Computed values

With vdW-DF-cx, we obtain for a (11-20)-cut slab of NiSnBi (approximately 8 Å thick, indexed in the ordered unit cell, with Pb on the outermost Sn sites) a work function φ of 4.03 eV.